Task: estimate the r2SCAN result for ordered GaAl0.5In0.5NAs (Pm).
Answer: average distance from Al to its 3 nearest neighbors 1.992 Å and average distance from In to its 3 nearest neighbors 2.222 Å

Q: What does r2SCAN give for ordered RbAl0.25Ga0.75Si0.5Ge0.5 (Imm2)?
A: The average distance from Al to its 3 nearest neighbors is 2.452 Å.